First-principles data

We ran PBEsol on a film, in (11-20) orientation, of nickel arsenide (NiAs) (about 7 Å thick, with iron in place of the outermost nickel) and found that its ⟨dNN⟩ is 2.347 Å, its out-of-plane distance between the outermost atoms is 5.640 Å and its distance from a substituted site to the nearest host atom in the film is 2.314 Å. When the (0 1 0) surface plane of barium lanthanum niobium oxide (Ba2LaNbO6) [C2/m] (film thickness 9.1 Å) is calculated with PBEsol, the ⟨dNN⟩ is 2.148 Å, the film thickness (nucleus to nucleus) is 8.504 Å and the closest atom–atom distance is 1.850 Å. We ran PBE on the (1 0 0) O4SiZr surface [I-4m2] (film thickness 3.8 Å) and found that its ⟨dNN⟩ is 1.775 Å, its film thickness (nucleus to nucleus) is 2.610 Å and its closest atom–atom distance is 1.681 Å. When the (11-20) surface of Al2AsP [P3m1] (7.9 Å film) is calculated with PBE, the ⟨dNN⟩ is 2.374 Å, the film thickness (nucleus to nucleus) is 6.577 Å and the closest atom–atom distance is 2.322 Å. When a sheet of HfSeTe [P3m1] (4 layers) is calculated with PBE+D3(BJ), the ⟨dNN⟩ is 2.734 Å, the out-of-plane distance between the outermost atoms is 22.53 Å and the average layer-to-layer distance is 6.384 Å. We ran r2SCAN+rVV10 on a free-standing 2D crystal of graphite (C) [P6_3/mmc] (3 monolayers) and found that its ⟨dNN⟩ is 1.419 Å, its out-of-plane distance between the outermost atoms is 6.742 Å and its average layer-to-layer distance is 3.371 Å. We ran PBE on the (1 0 1) surface plane of copper oxide (CuO) [P4_2/mmc] (film thickness 10.2 Å) and found that its ⟨dNN⟩ is 1.901 Å, its film thickness (nucleus to nucleus) is 8.743 Å and its closest atom–atom distance is 1.845 Å. When a free-standing 2D crystal of tin platinum sulfide (SnPtS4) [P2/m] (3 monolayers) is calculated with PBE+D3(BJ), the ⟨dNN⟩ is 2.429 Å, the out-of-plane distance between the outermost atoms is 13.48 Å and the average layer-to-layer distance is 5.331 Å. We ran PBE on the (11-20) Al3GaP2Sb2 surface [R3m] (film thickness 8.3 Å) and found that its ⟨dNN⟩ is 2.477 Å, its film thickness (nucleus to nucleus) is 7.349 Å and its closest atom–atom distance is 2.334 Å. We ran PBE on the (001) surface of MnTe2 [Pa-3] (10.1 Å film) (remark: doubtful) and found that its ⟨dNN⟩ is 2.690 Å and its closest atom–atom distance is 2.666 Å. We ran PBEsol on the (1 0 0) CNTi4 surface [I-4m2] (film thickness 4.2 Å) and found that its ⟨dNN⟩ is 2.058 Å, its film thickness (nucleus to nucleus) is 2.398 Å and its closest atom–atom distance is 2.032 Å. When the (010) surface of TaW3Ag [Cm] (6.8 Å film) is calculated with PBEsol, the ⟨dNN⟩ is 2.665 Å, the film thickness (nucleus to nucleus) is 4.681 Å and the closest atom–atom distance is 2.619 Å. We ran LDA on the (0 1 0) ordered In0.75Al0.25As surface [Cm] (film thickness 8.4 Å) and found that its ⟨dNN⟩ is 2.511 Å, its film thickness (nucleus to nucleus) is 7.015 Å and its closest atom–atom distance is 2.420 Å. When a free-standing 2D crystal of ordered SnSe0.25S0.75 [Pm] (2 monolayers) is calculated with rev-vdW-DF2, the ⟨dNN⟩ is 2.661 Å, the out-of-plane distance between the outermost atoms is 19.89 Å and the average layer-to-layer distance is 11.38 Å. We ran PBE on the (1 0 0) β-Sn surface (film thickness 11.9 Å) and found that its ⟨dNN⟩ is 3.009 Å, its film thickness (nucleus to nucleus) is 8.943 Å and its closest atom–atom distance is 3.009 Å. When the (11-20) surface of InBAsBi [R3m] (4.1 Å film) is calculated with PBE, the ⟨dNN⟩ is 2.251 Å, the film thickness (nucleus to nucleus) is 2.751 Å and the closest atom–atom distance is 2.003 Å. When the (0 0 1) surface plane of Cu-Zn compound Cu2Zn [Cmcm] (film thickness 7.4 Å) is calculated with PBEsol, the ⟨dNN⟩ is 2.518 Å, the film thickness (nucleus to nucleus) is 5.551 Å and the closest atom–atom distance is 2.510 Å. We ran PBEsol on the (1 0 0) surface plane of Ti-Ni-In compound Ti2Ni2In [P4_2/mnm] (film thickness 13.7 Å) and found that its ⟨dNN⟩ is 2.489 Å, its film thickness (nucleus to nucleus) is 12.40 Å and its closest atom–atom distance is 2.348 Å. We ran PBE on the (1 1 0) surface plane of cobalt nickel silicide (CoNiSi2) [Pmm2] (film thickness 8.7 Å) and found that its ⟨dNN⟩ is 2.310 Å, its film thickness (nucleus to nucleus) is 6.707 Å and its closest atom–atom distance is 2.245 Å. We ran PBE on the (10-10) hexagonal close-packed Ru surface (film thickness 7.1 Å) and found that its ⟨dNN⟩ is 2.622 Å, its film thickness (nucleus to nucleus) is 5.233 Å and its closest atom–atom distance is 2.621 Å. We ran PBEsol on the (0 1 0) CN3Zr4 surface [C2/m] (film thickness 4.8 Å) and found that its ⟨dNN⟩ is 2.114 Å, its film thickness (nucleus to nucleus) is 3.056 Å and its closest atom–atom distance is 2.052 Å. When the (0 1 0) surface plane of Nb-W-Mo compound NbWMo [Fmm2] (film thickness 4.5 Å) is calculated with PBEsol, the ⟨dNN⟩ is 2.600 Å, the film thickness (nucleus to nucleus) is 2.327 Å and the closest atom–atom distance is 2.533 Å. We ran PBEsol on a film, in (11-20) orientation, of ordered Cs0.5K0.5Br (about 7 Å thick, with rubidium in place of the outermost cesium) and found that its ⟨dNN⟩ is 3.205 Å, its out-of-plane distance between the outermost atoms is 4.452 Å and its distance from a substituted site to the nearest host atom in the film is 3.290 Å. When the (100) surface of Al5As4Sb [I-4m2] (6.1 Å film) is calculated with PBEsol, the ⟨dNN⟩ is 2.477 Å, the film thickness (nucleus to nucleus) is 4.891 Å and the closest atom–atom distance is 2.449 Å. We ran PBEsol on the (1 1 0) surface plane of beryllium cobalt silicide (BeCo2Si) [Fm-3m] (film thickness 7.5 Å) and found that its ⟨dNN⟩ is 2.267 Å, its film thickness (nucleus to nucleus) is 5.781 Å and its closest atom–atom distance is 2.238 Å. We ran PBEsol on the (0 1 0) Al6As2PSb3 surface [Cm] (film thickness 12.5 Å) and found that its ⟨dNN⟩ is 2.476 Å, its film thickness (nucleus to nucleus) is 11.42 Å and its closest atom–atom distance is 2.385 Å. When the (1 1 0) surface plane of titanium molybdenum nitride (TiMoN) [Imma] (film thickness 7.4 Å) is calculated with PBEsol, the ⟨dNN⟩ is 1.979 Å, the film thickness (nucleus to nucleus) is 5.990 Å and the closest atom–atom distance is 1.851 Å. When the (110) surface of NbC [F-43m] (6.8 Å film) is calculated with PBEsol, the ⟨dNN⟩ is 2.022 Å, the film thickness (nucleus to nucleus) is 5.119 Å and the closest atom–atom distance is 2.009 Å. When the (11-20) MgSSeZn surface [P3m1] (film thickness 7.9 Å) is calculated with PBEsol, the ⟨dNN⟩ is 2.357 Å, the film thickness (nucleus to nucleus) is 6.709 Å and the closest atom–atom distance is 2.262 Å. We ran PBE on the (0 1 0) ordered Hf0.5Ti0.5O2 surface [Pc] (film thickness 5.0 Å) and found that its ⟨dNN⟩ is 1.917 Å, its film thickness (nucleus to nucleus) is 4.206 Å and its closest atom–atom distance is 1.830 Å. When the (1 1 0) Br3Cl3Cs2Ga2 surface [Fmm2] (film thickness 11.3 Å) is calculated with PBEsol, the ⟨dNN⟩ is 2.642 Å, the film thickness (nucleus to nucleus) is 12.68 Å and the closest atom–atom distance is 2.186 Å. We ran LDA on the (100) surface of CaFe2PAs [I4mm] (7.7 Å film) (remark: doubtful) and found that its ⟨dNN⟩ is 2.316 Å, its film thickness (nucleus to nucleus) is 6.021 Å and its closest atom–atom distance is 2.092 Å.